Calculated properties

* Hf3Nb2Ga3 [P63/mcm, no. 193], structure optimized with r2SCAN: PBEsol + Boltzmann transport with a constant relaxation time (remark: the same calculation in r2SCAN missed its lab check on Hall coefficients for a constant mean free path; a component's sign depends on the scattering that is assumed) initial slope dρ_H/dB of the ordinary Hall resistivity for B ∥ a at 295 K (negative if electron-like) -4.63 ×10⁻¹⁰ m³/C, ordinary weak-field Hall coefficient at 295 K with the field along the c axis (negative for electron-like carriers) 4.88 ×10⁻¹⁰ m³/C, 295 K ordinary Hall coeff. (low field, avg. over directions, − for electrons, + for holes) -1.46 ×10⁻¹⁰ m³/C
* Li2AgPb [F-43m, no. 216], structure optimized with r2SCAN: LAK + Boltzmann transport with a constant mean free path (remark: the same calculation in r2SCAN missed its lab check) ordinary low-field Hall coefficient R_H at 295 K (negative for electrons) 2.39 ×10⁻¹⁰ m³/C
* Heusler Cu2TiIn [Fm-3m, no. 225]: r2SCAN + Boltzmann transport with electron-phonon scattering (remark: this method missed its lab check on Hall coefficients for a constant mean free path) ordinary low-field Hall coefficient R_H at 295 K (negative for electrons) -2.36 ×10⁻¹⁰ m³/C, lattice-scattering-limited Hall mobility at 295 K 13 cm²/(V s)
* Pt3Bi2Se2 [I213, no. 199], structure optimized with r2SCAN: r2SCAN with spin–orbit coupling + Boltzmann transport with a constant relaxation time (remark: the same calculation in r2SCAN missed its lab check on Hall coefficients for a constant mean free path) ordinary low-field Hall coefficient R_H at 295 K (negative for electrons) 5.06 ×10⁻¹⁰ m³/C
* LaIr4B4 [P42/n, no. 86], structure optimized with r2SCAN: HSE06 + Boltzmann transport with a constant mean free path (remark: the same calculation in r2SCAN missed its lab check; so anisotropic that a polycrystal's value can lie far from the mean) initial slope dρ_H/dB of the ordinary Hall resistivity for B ∥ a at 295 K (negative if electron-like) 8.02 ×10⁻¹⁰ m³/C, ordinary weak-field Hall coefficient at 295 K with the field along the c axis (negative for electron-like carriers) -39.3 ×10⁻¹⁰ m³/C, 295 K ordinary Hall coeff. (low field, avg. over directions, − for electrons, + for holes) -7.75 ×10⁻¹⁰ m³/C
* delta′-NbN [P63/mmc], r2SCAN structure: HSE06 + Boltzmann transport with a constant mean free path (remark: the same calculation in r2SCAN missed its lab check; a component's sign depends on the scattering that is assumed) initial slope dρ_H/dB of the ordinary Hall resistivity for B ∥ a at 295 K (negative if electron-like) 7.55 ×10⁻¹⁰ m³/C, ordinary weak-field Hall coefficient at 295 K with the field along the c axis (negative for electron-like carriers) 5.76 ×10⁻¹⁰ m³/C, 295 K ordinary Hall coeff. (low field, avg. over directions, − for electrons, + for holes) 6.96 ×10⁻¹⁰ m³/C
* LaMg2Cu9 [P63/mmc, no. 194], structure optimized with r2SCAN: HSE06 + Boltzmann transport with a constant relaxation time (remark: the same calculation in r2SCAN missed its lab check on Hall coefficients for a constant mean free path) initial slope dρ_H/dB of the ordinary Hall resistivity for B ∥ a at 295 K (negative if electron-like) 1.76 ×10⁻¹⁰ m³/C, ordinary weak-field Hall coefficient at 295 K with the field along the c axis (negative for electron-like carriers) -6.54 ×10⁻¹⁰ m³/C, 295 K ordinary Hall coeff. (low field, avg. over directions, − for electrons, + for holes) -1.01 ×10⁻¹⁰ m³/C
* BaAu2In2 [Pnma], r2SCAN structure, axes b < a < c: HSE06 + Boltzmann transport with a constant relaxation time (remark: the same calculation in r2SCAN missed its lab check on Hall coefficients for a constant mean free path; so anisotropic that a polycrystal's value can lie far from the mean) initial slope dρ_H/dB of the ordinary Hall resistivity for B ∥ a at 295 K (negative if electron-like) 2.89 ×10⁻¹⁰ m³/C, ordinary low-field Hall coefficient R_H for B ∥ b at 295 K (negative for electrons) 7.51 ×10⁻¹⁰ m³/C, ordinary weak-field Hall coefficient at 295 K with the field along the c axis (negative for electron-like carriers) 4.76 ×10⁻¹⁰ m³/C, 295 K ordinary Hall coeff. (low field, avg. over directions, − for electrons, + for holes) 5.05 ×10⁻¹⁰ m³/C
* D022 Al3Ta [I4/mmm]: PBEsol + Boltzmann transport with electron-phonon scattering (remark: the same calculation in r2SCAN missed its lab check on Hall coefficients for a constant mean free path; the functionals disagree on the Hall coefficient's sign) initial slope dρ_H/dB of the ordinary Hall resistivity for B ∥ a at 295 K (negative if electron-like) -36.6 ×10⁻¹⁰ m³/C, ordinary weak-field Hall coefficient at 295 K with the field along the c axis (negative for electron-like carriers) 74.7 ×10⁻¹⁰ m³/C, 295 K ordinary Hall coeff. (low field, avg. over directions, − for electrons, + for holes) 0.508 ×10⁻¹⁰ m³/C
* BaPt4Ge12 [Im-3, no. 204], structure optimized with r2SCAN: LAK + Boltzmann transport with a constant mean free path (remark: the same calculation in r2SCAN missed its lab check) ordinary low-field Hall coefficient R_H at 295 K (negative for electrons) 5.15 ×10⁻¹⁰ m³/C
* monoclinic LaPt2Ge2 [P21/c, no. 14], r2SCAN-optimized geometry with lattice parameters b < c < a: r2SCAN with spin–orbit coupling + Boltzmann transport with a constant relaxation time (remark: the same calculation in r2SCAN missed its lab check on Hall coefficients for a constant mean free path; so anisotropic that a polycrystal's value can lie far from the mean) 295 K ordinary Hall coeff. (low field, avg. over directions, − for electrons, + for holes) -1.13 ×10⁻¹⁰ m³/C
* YIr3 [R-3m], r2SCAN structure: PBEsol + Boltzmann transport with a constant relaxation time (remark: the same calculation in r2SCAN missed its lab check on Hall coefficients for a constant mean free path) initial slope dρ_H/dB of the ordinary Hall resistivity for B ∥ a at 295 K (negative if electron-like) 2.46 ×10⁻¹⁰ m³/C, ordinary weak-field Hall coefficient at 295 K with the field along the c axis (negative for electron-like carriers) 2.48 ×10⁻¹⁰ m³/C, 295 K ordinary Hall coeff. (low field, avg. over directions, − for electrons, + for holes) 2.47 ×10⁻¹⁰ m³/C